First-principles data

formula  space group  functional  elastic tensor component C<sub>33</sub> [GPa]  elastic tensor component C<sub>44</sub> [GPa]  isotropic Poisson ratio (VRH)  v<sub>L</sub> (polycrystal) [km/s]  transverse sound velocity v<sub>t</sub> of the polycrystalline aggregate [km/s]  θ<sub>D</sub> from elastic constants [K]
ZrMo<sub>2</sub>N<sub>3</sub>  R32, no. 155  GGA-PBEsol  601.9  126.9  0.296  7.884  4.243  646.6
CaInN  P4/nmm  GGA-PBEsol  174.4  56.36  0.259  5.078  2.894  366.5